DFT results

Within HSE06, the Al-Sc pair (Al_Hf–Sc_Hf) in ferroelectric orthorhombic hafnia is found to have a metastable (−1/−2) CTL above the VBM of 1.31 eV and a metastable (−1/−2) CTL below the CBM of 4.77 eV.
Within HSE06, the Cl-Ga pair (Cl_O–Ga_Zr) in monoclinic zirconium dioxide (space group P2_1/c, monoclinic) is found to have a metastable (0/−1) CTL above the VBM of 5.06 eV, a metastable (0/−1) CTL below the CBM of 0.15 eV, a metastable (−1/−2) CTL above the VBM of 4.92 eV and a metastable (−1/−2) CTL below the CBM of 0.28 eV.